First-principles data

## a-SiO<sub>2</sub> at a surface coverage of 4.1 OH/nm², reaction O-H* + Ta(NMe2)5 → O-Ta(NMe2)4* + HNMe2 (first ligand exchange), 1.45 nm² cell
HSE06-D3(BJ)//r2SCAN+rVV10 with a ωB97M-V cluster correction results
remark: r2SCAN+rVV10 missed its lab check on barriers; a barrierless path may exist; a lower path may exist; one patch of a glass that a learned potential made
reaction barrier with respect to the adsorbed initial state: 0.07 eV
transition state energy E<sub>TS</sub> referenced to the non-interacting reactants: -1.17 eV
transition-state energy relative to the adsorbed products: 0.86 eV
effective barrier with desorption included (largest climb from any state to a later one along the reaction path): 0.38 eV

## chlorine-terminated silicon (111) with one Si-Cl bond per top-layer atom, etch step (*Si)3SiCl + NH3(g) → (*Si)3Si(NH2) + HCl(g) (NH3 replacing Cl), 1.15 nm² cell
HSE06-D3(BJ)//r2SCAN+rVV10 results
remark: r2SCAN+rVV10 missed its lab check on barriers
activation energy E<sub>a</sub> with respect to the adsorbed reactant state: 0.96 eV
transition state energy E<sub>TS</sub> referenced to the free reactants: 0.84 eV
transition-state energy relative to the adsorbed products: 0.68 eV
effective barrier (largest energy rise from an earlier to a later state along the pathway, including desorption): 0.96 eV

## β-Si3N4(0001) with 6.0 NH2 and 6.0 NH per nm², reaction N-H* + SiH3(NsBu2) → N-SiH3* + HNsBu2 (first ligand exchange; NsBu2 = di-sec-butylamido), 1.50 nm² cell
HSE06-D3(BJ)//r2SCAN+rVV10 with a ωB97M-V cluster correction results
remark: r2SCAN+rVV10 missed its lab check on barriers
reaction barrier with respect to the adsorbed initial state: 1.54 eV
transition state energy E<sub>TS</sub> referenced to the non-interacting reactants: 0.84 eV
transition-state energy relative to the adsorbed products: 1.57 eV
effective barrier with desorption included (largest climb from any state to a later one along the reaction path): 1.54 eV

## H/Ge(001)-(2×1), H-covered everywhere but the reaction site, reaction F* + H* → HF(g) (recombinative desorption) at the two atoms of one dimer (Ge-F and Sn-H), 2.56 nm² cell
rev-vdW-DF2//r2SCAN+rVV10 results
remark: r2SCAN+rVV10 missed its lab check on barriers
barrier height: 1.43 eV
barrier for the back reaction of the adsorbed products: 0.61 eV

## adatom-reconstructed clean Ge(111)-2×2, reaction PH2C(CH3)3(g) → PHC(CH3)3* + H* (dissociative adsorption; PHC(CH3)3 goes to the Ge rest atom and H to the Ge adatom) at an adatom and the nearest rest atom (bare Ge and bare Ge), 1.66 nm² cell
RPBE//r2SCAN+rVV10 results
remark: r2SCAN+rVV10 missed its lab check on barriers
energy barrier measured from the adsorbed state: 0.50 eV
relative energy of the transition state (zero = separated reactants): 0.69 eV
barrier for the reverse reaction: 0.66 eV
overall energy barrier (largest rise from any state to a later one): 0.69 eV

## bare α-Al2O3(0001), reaction SiH2(NHtBu)2 → SiH2(NHtBu)* + NHtBu* (dissociative adsorption), 1.37 nm² cell
rev-vdW-DF2//r2SCAN+rVV10 results
remark: r2SCAN+rVV10 missed its lab check on barriers
reaction barrier with respect to the adsorbed initial state: 0.65 eV
transition state energy E<sub>TS</sub> referenced to the non-interacting reactants: -2.34 eV

## Si0.5Ge0.5(100)-(2×1), with one H on each dimer atom, etch step (*Ge)(*Si)SiF2 + HF(g) + H2O(g) → (*Ge)SiF3 + *SiH + H2O(g) (HF breaking the Si-Si back bond, with H2O as the proton's relay; once the site has reacted with 1 HF), at the Si that starts bonded to F at 1.60, F at 1.61, Si at 2.35 and Ge at 2.39 Å, whose 2.35 Å bond breaks, 1.22 nm² cell
HSE06-D3(BJ)//r2SCAN+rVV10 with a ωB97M-V cluster correction results
remark: r2SCAN+rVV10 missed its lab check on barriers; a lower path may exist; one random arrangement of the alloy
activation energy E<sub>a</sub> with respect to the adsorbed reactant state: 1.40 eV
transition state energy E<sub>TS</sub> referenced to the free reactants: 0.68 eV
transition-state energy relative to the adsorbed products: 2.11 eV

## GaN(0001):F (3 F per 4 top Ga), ligand transfer F* + Si(CH3)4 → CH3* + SiF(CH3)3, which hands CH3 to a top Ga atom (originally bonded to 3 N and 3 F), 1.40 nm² cell
rev-vdW-DF2//r2SCAN+rVV10 results
remark: r2SCAN+rVV10 missed its lab check on barriers; a higher saddle may lie on the way; the polar slab has an unscreened field
energy barrier from the adsorbed state: 0.50 eV
apparent activation barrier relative to the separated reactants: -0.27 eV
E<sub>TS</sub> − E<sub>products</sub>(ads): 1.06 eV

## hydroxylated bixbyite In<sub>2</sub>O<sub>3</sub>(111) with 3.4 bridging OH/nm², reaction O-ZnCl* + H2O → O-Zn(OH)* + HCl (co-reactant's ligand exchange; following O-H* + ZnCl2 → O-ZnCl* + HCl; the grafted Zn is bonded to one O and one OH of the surface), 1.78 nm² cell
rev-vdW-DF2//r2SCAN+rVV10 results
remark: r2SCAN+rVV10 missed its lab check on barriers; a lower path may exist; no saddle was found
energy barrier measured from the adsorbed state: 2.29 eV

## CuCl(110) facet, ligand transfer Cl* + Si(CH3)3(NMe2) → NMe2* + SiCl(CH3)3, which hands NMe2 to a top Cu atom (originally bonded to 3 Cl), 1.60 nm² cell
RPBE//r2SCAN+rVV10 results
remark: r2SCAN+rVV10 missed its lab check on barriers; the whole slab distorted, so it may not be the real surface
energy barrier from the adsorbed state: 2.11 eV
apparent activation barrier relative to the separated reactants: 2.58 eV
E<sub>TS</sub> − E<sub>products</sub>(ads): 1.37 eV

## hydroxylated anatase TiO2(001), with 4.7 terminal OH per nm², reaction O-Ti(OtBu)3* + H2O → O-Ti(OH)(OtBu)2* + tBuOH (co-reactant's ligand exchange; following O-H* + Ti(OtBu)4 → O-Ti(OtBu)3* + tBuOH; the grafted Ti is bonded to one O and one OH of the surface), 1.28 nm² cell
rev-vdW-DF2//r2SCAN+rVV10 results
remark: r2SCAN+rVV10 missed its lab check on barriers
energy barrier measured from the adsorbed state: 0.46 eV
relative energy of the transition state (zero = separated reactants): -0.15 eV
barrier for the back reaction of the adsorbed products: 0.00 eV

## clean InAs (110) facet, reaction PH2C(CH3)3(g) → PHC(CH3)3* + H* (dissociative adsorption; PHC(CH3)3 goes to the In atom and H to the As atom) at two bonded surface atoms (bare In and bare As), 1.57 nm² cell
RPBE//r2SCAN+rVV10 results
remark: r2SCAN+rVV10 missed its lab check on barriers
energy barrier measured from the adsorbed state: 1.38 eV
relative energy of the transition state (zero = separated reactants): 1.19 eV
barrier for the reverse reaction: 0.88 eV

## bare monoclinic WO<sub>3</sub>(001), reaction N2H4 → NHNH2* + H* (dissociative adsorption), 1.08 nm² cell
RPBE//r2SCAN+rVV10 results
remark: r2SCAN+rVV10 missed its lab check on barriers; charge probably enters the slab's conduction band, so it's sensitive to the k-mesh and method
energy barrier measured from the adsorbed state: 1.03 eV
relative energy of the transition state (zero = separated reactants): 0.44 eV
barrier for the reverse reaction: -0.03 eV
overall energy barrier (largest rise from any state to a later one): 1.07 eV

## otherwise clean AlN(10-10), reaction Cl* + H* → HCl(g) (recombinative desorption) at two top atoms that face each other across a trough (Al-Cl and N-H), 1.23 nm² cell
rev-vdW-DF2//r2SCAN+rVV10 results
remark: r2SCAN+rVV10 missed its lab check on barriers; no saddle was found
activation energy E<sub>a</sub>: 3.08 eV

## HfF<sub>4</sub>(100) facet, ligand transfer F* + Ga(CH3)3 → CH3* + GaF(CH3)2, which hands CH3 to a top Hf atom (originally bonded to 6 F), 1.52 nm² cell
r2SCAN+rVV10 results
remark: this method missed its lab check on barriers; a lower path may exist
energy barrier from the adsorbed state: 0.16 eV
apparent activation barrier relative to the separated reactants: -0.91 eV
E<sub>TS</sub> − E<sub>products</sub>(ads): 0.21 eV